Simulation summary

gas-phase reaction AsH2Et → AsH2 + Et | PBE0-D3(BJ) | R(As-C_LG) in the reactant, LG = leaving group 1.975 angstrom | overall Wiberg-Mayer bond order between the leaving ligand and the rest of the complex 0.99 | relaxed stretching force constant of the bond being broken 232 N/m | Bader fragment charge of the leaving ligand before dissociation -0.24 e | electronic dissociation energy with fragments kept at their geometries in the reactant 297 kJ mol⁻¹